Within r2SCAN meta-GGA, Cr4As3 in Cm, monoclinic is found to have a first-neighbor distance r(Cr–As) of 2.53 angstrom.
YCu7O12 in Im-3, cubic was studied in r2SCAN meta-GGA, where its mean Bader effective charge QB of Y equals 2.28 e, its mean Bader effective charge QB of Cu equals 1.40 e and its mean Bader effective charge QB of O equals -1.01 e.
Within r2SCAN+rVV10, DyAgTe2 in P-42_1m, tetragonal is found to have a conduction-band effective mass of 0.48 m₀.
Within r2SCAN+rVV10, C14H13BrF4N2O in P-1, triclinic is found to have a 2p orbital population per C atom (occupied states) of 2.7, a band center ε_2p − E_VBM of occupied C states of -5.31 eV, a 1s orbital population per H atom (occupied states) of 0.6, a band center ε_1s − E_VBM of occupied H states of -5.11 eV, a 2p orbital population per O atom (occupied states) of 4.7 and a band center ε_2p − E_VBM of occupied O states of -4.79 eV.